{"compound": "non-crystalline InGaZnO4 formed by cooling at 270 kelvin per picosecond", "system": "O atom (bonded to 2 In and 2 Zn at 1.98 to 2.27 Å), defect-free, melt-quenched sample 5", "method": "HSE06 on r2SCAN geometries", "remark": "such values missed their lab check; a learned potential made the glass; the sign means little, as η is near 1", "¹⁷O NMR quadrupolar coupling parameter C_Q [MHz]": 1.21}